Compound, Symmetry, measured, Functional, Result
rhombohedral Fe3Sb(PO4)6, "R3, rhombohedral", -, r²SCAN+U, spontaneous magnetization 0.23 T; spin polarisation at the Fermi level -100 %
L12 NbCo3, Pm-3m, "NbCo3 (C15, Fd-3m): saturation moment per atom = 0.128 μB", DFT (r2SCAN), spontaneous magnetization 0.44 T; spin polarisation at the Fermi level -91 %
tetragonal CoPd2, "I4/mmm, tetragonal", -, DFT (r2SCAN), spontaneous magnetization 0.77 T; spin polarisation at the Fermi level -61 %
tetragonal V2Ru5SiB2, "P4/mbm, tetragonal", -, DFT (r2SCAN), spontaneous magnetization 0.091 T; spin polarisation at the Fermi level 39 %
K3Tl2CaO6, C2/m, -, DFT (r2SCAN), spontaneous magnetization 0.061 T
trigonal InGaUCl6, "P-31c, trigonal", -, r²SCAN+U, spontaneous magnetization 0.076 T
Co8Pt3, C2/m, -, DFT (r2SCAN), spontaneous magnetization 1.42 T; spin polarisation at the Fermi level -71 %
hexagonal Ti5FeSb3, "P63/mcm, hexagonal", -, DFT (r2SCAN), spontaneous magnetization 0.094 T; spin polarisation at the Fermi level 35 %